Calculated properties

| compound | symmetry | system | theory | root-mean-square displacement of Ba along one axis at 298 K by PBEsol [Å] |
|---|---|---|---|---|
| BaAg2S2 | P-3m1 | element: Ba | PBEsol, harmonic | 0.100 |
| Na2Li2BaTe3 | P4mm | element: Ba | PBEsol, harmonic | 0.169 |
| LiBaInSb2 | I-4m2 | element: Ba | PBEsol, harmonic | 0.144 |
| BaMg5Sb4 | I-4m2 | element: Ba | PBEsol, harmonic | 0.165 |